Computed values

With DFT (PBEsol), we obtain for B substituting for Si (site 2 of 4) in GeSi4 (space group C2/m) (1 in 24) a lattice parameter a of 6.652 Å, a unit-cell edge length b of 3.840 Å, a lattice parameter c of 15.86 Å, an average of the 4 shortest interatomic distances from the doping site of 2.098 Å and a change in average atomic volume of -2.836 %.
Calculations on Cu substituting for Mg in MgMnMo2N4 (space group P-3m1) (1 in 4) with DFT (PBEsol) yield a lattice parameter a of 2.851 Å, a lattice parameter c of 10.63 Å, an average of the 6 shortest interatomic distances from the doping site of 2.210 Å and a change in average atomic volume of -0.074 %.
With DFT (PBE), we obtain for substitutional Ni on the Al site (site 2 of 3) in GaAl₃B₂P₆ (space group Cm) (1 in 9) a lattice parameter a of 13.60 Å, a unit-cell edge length b of 3.546 Å, a lattice parameter c of 8.813 Å, an average of the 4 shortest interatomic distances from the doping site of 2.192 Å and a change in average atomic volume of -2.039 %.
Calculations on MgAl₇ (space group R-3m) with DFT (PBEsol) yield a lattice parameter a of 2.894 Å and a lattice parameter c of 55.82 Å.
With DFT (PBEsol), we obtain for trigonal LiNbO₃ a lattice parameter a of 5.134 Å and a lattice parameter c of 13.82 Å. Measurements on it find a = 5.148, c = 13.863 Å (single crystal, congruent composition).
Calculations on CdHgS₂ (space group P3m1) with DFT (PBEsol) yield a lattice parameter a of 4.146 Å, a lattice parameter c of 6.746 Å, a ρ of 6.235 g/cm³, a mean NN distance of 2.530 Å and a shortest nearest-neighbor distance of 2.523 Å.
Calculations on substitutional In on the Ag site in gamma-CuTi-type ZrAg (1 in 16) with r2SCAN meta-GGA yield a lattice parameter a of 3.492 Å, a lattice parameter c of 6.618 Å, an average of the 14 shortest interatomic distances from the doping site of 3.162 Å and a change in average atomic volume of 0.847 %.
Calculations on LaNi2Ge2 (space group I4/mmm) with DFT (PBEsol) yield a lattice parameter a of 4.154 Å and a lattice parameter c of 9.785 Å. Experiment gives LaNi2Ge2 (I4/mmm) a = 4.187, c = 9.918 Å (CeAl2Ga2 type).
With DFT-LDA, we obtain for Sr₆PbSnO₂ (space group P4/mmm) a lattice parameter a of 5.045 Å, a lattice parameter c of 10.08 Å, a ρ of 5.717 g/cm³, a mean NN distance of 2.729 Å and an average distance from Sr to its 2 nearest neighbors of 2.522 Å.
With DFT (PBEsol), we obtain for WGe₂ (space group I4/mmm) a lattice parameter a of 3.305 Å and a lattice parameter c of 8.193 Å. In experiments on it, a = 3.32, c = 8.192 Å (β, MoSi2 type, synthesised at high pressure).
Calculations on Hg₂ZnTe₃ (space group C2) (under -2% of biaxial strain in the (100) plane (on the ordered crystal's own axes)) with DFT (PBEsol) yield a lattice parameter a of 7.563 Å, a unit-cell edge length b of 4.480 Å and a lattice parameter c of 9.839 Å.
With DFT (PBE), we obtain for substitutional Sb on the Sn site (next to 6 S) in Sn₄S₇Se (space group R3m) (1 in 8) a lattice parameter a of 7.519 Å, a lattice parameter c of 18.30 Å, an average of the 6 shortest interatomic distances from the doping site of 2.663 Å and a change in average atomic volume of 0.395 %.
With DFT (PBEsol), we obtain for SnSi₃C₂Ge₂ (space group R3m) a lattice parameter a of 3.603 Å and a lattice parameter c of 36.10 Å.
Calculations on Pt substituting for Ag in Ta2AgAl5 (space group P4/mmm) (1 in 4) with r2SCAN meta-GGA yield a lattice parameter a of 3.895 Å, a lattice parameter c of 8.539 Å, an average of the 12 shortest interatomic distances from the doping site of 2.942 Å and a change in average atomic volume of -0.316 %.
With DFT (PBEsol), we obtain for a sheet of TiSSe a lattice parameter a of 3.409 Å and an out-of-plane distance between the outermost atoms of 2.975 Å.
With DFT (PBE), we obtain for substitutional O on the C site in TaVC (space group P3m1) (1 in 9) a lattice parameter a of 3.027 Å, a lattice parameter c of 4.724 Å, an average of the 6 shortest interatomic distances from the doping site of 2.157 Å and a change in average atomic volume of -0.285 %.
Calculations on GaBP₂ (space group R3m) (under +1% of biaxial strain in the (0001) plane ({111} on the underlying cubic axes)) with DFT (PBE) yield a lattice parameter a of 3.581 Å and a lattice parameter c of 17.68 Å.
Calculations on substitutional Mn on the Ga site in wurtzite GaN (space group P6₃mc) (1 in 18) with DFT (PBEsol) yield a lattice parameter a of 3.182 Å, a lattice parameter c of 5.192 Å, an average of the 4 shortest interatomic distances from the doping site of 1.961 Å and a change in average atomic volume of 0.115 %.
With r2SCAN meta-GGA, we obtain for YTaSi₂ (space group Pmc2₁) a lattice parameter a of 3.805 Å, a unit-cell edge length b of 5.346 Å and a lattice parameter c of 7.003 Å.
With DFT (PBEsol), we obtain for Ba substituting for Sr in MgCu2-type SrAl2 (space group Fd-3m) (25% Ba) a lattice parameter a of 8.247 Å, an average of the 16 shortest interatomic distances from the doping site of 3.471 Å and a change in average atomic volume of 1.619 %.
Calculations on MgIn₃ (space group R-3m) with DFT (PBE) yield a lattice parameter a of 6.582 Å, a lattice parameter c of 8.122 Å, a ρ of 6.028 g/cm³, a mean NN distance of 3.291 Å and an average distance from Mg to its 12 nearest neighbors of 3.299 Å.
Calculations on substitutional C on the N site (next to 1 Al and 3 In) in InAlN₂ (space group P3m1) (12.5% C) with r2SCAN meta-GGA yield a lattice parameter a of 3.304 Å, a lattice parameter c of 5.542 Å, an average of the 4 shortest interatomic distances from the doping site of 2.077 Å and a change in average atomic volume of 1.171 %.
Calculations on substitutional As on the C site (site 2 of 3) in SiC (space group C2) (1 in 15) with DFT (PBE) yield a lattice parameter a of 4.410 Å, a unit-cell edge length b of 14.00 Å, a lattice parameter c of 3.110 Å, an average of the 4 shortest interatomic distances from the doping site of 2.332 Å and a change in average atomic volume of 5.165 %.
Calculations on B₂CS (space group R3m) with DFT (PBEsol) yield a lattice parameter a of 2.891 Å, a lattice parameter c of 14.81 Å, a ρ of 3.053 g/cm³, a mean NN distance of 1.685 Å and a shortest nearest-neighbor distance of 1.575 Å.
With DFT (PBE), we obtain for a two-dimensional crystal of HgSO₄ a lattice parameter a of 5.263 Å, a unit-cell edge length b of 6.403 Å and an out-of-plane distance between the outermost atoms of 3.752 Å.
Calculations on Cd₂ZnTe₃ (space group Cc) with DFT (PBEsol) yield a lattice parameter a of 7.764 Å, a unit-cell edge length b of 13.48 Å, a lattice parameter c of 7.751 Å, a ρ of 5.837 g/cm³, a mean NN distance of 2.689 Å and a ∠(a, c) of the conventional cell of 109.3 deg.
Calculations on Si₆C₅Ge (space group P1) with DFT (PBE) yield a lattice parameter a of 3.171 Å, a unit-cell edge length b of 5.319 Å and a lattice parameter c of 8.682 Å.
With DFT (PBE), we obtain for substitutional Sb on the Se site in Sn₂SSe (space group R-3m) (1 in 7) a lattice parameter a of 4.232 Å, a lattice parameter c of 20.73 Å, an average of the 6 shortest interatomic distances from the doping site of 3.036 Å and a change in average atomic volume of 2.062 %.
Calculations on Nb3Se2S4 (space group P1) with PBE+D3(BJ) yield a lattice parameter a of 5.780 Å, a unit-cell edge length b of 5.783 Å, a lattice parameter c of 6.300 Å, a ρ of 5.374 g/cm³, a mean NN distance of 2.490 Å and an average interlayer spacing of 6.027 Å.
With r2SCAN meta-GGA, we obtain for Ni3Pb2S2 (space group R-3m) a lattice parameter a of 5.629 Å and a lattice parameter c of 13.59 Å. In experiments on Ni3Pb2S2 (R-3m), a = 5.576, c = 13.658 Å (β, shandite, 298 K, natural specimen, X-ray diffraction).
With DFT (PBE), we obtain for substitutional Ge on the Si site (next to 1 Mo, 5 Si and 4 W) in W₃MoSi₈ (space group Pmmm) (1 in 16) a lattice parameter a of 3.239 Å, a unit-cell edge length b of 6.471 Å, a lattice parameter c of 7.899 Å, an average of the 10 shortest interatomic distances from the doping site of 2.663 Å and a change in average atomic volume of 0.775 %.
With r2SCAN meta-GGA, we obtain for substitutional Pb on the Na site in NaMgBO₃ (space group C2/c) (1 in 6) a lattice parameter a of 5.101 Å, a unit-cell edge length b of 8.839 Å, a lattice parameter c of 5.605 Å, an average of the 8 shortest interatomic distances from the doping site of 2.636 Å and a change in average atomic volume of 6.425 %.